DFT results

monoclinic ordered Cs0.75Rb0.25Br2 (Cm, monoclinic) was studied in HSE, where its average nearest-neighbor distance around Cs (CN = 8) equals 3.758 angstrom and its average nearest-neighbor distance around Rb (CN = 8) equals 3.690 angstrom.

CsGeF3 (P21/m) was studied in r²SCAN, where its average nearest-neighbor distance around Cs (CN = 8) equals 3.152 angstrom.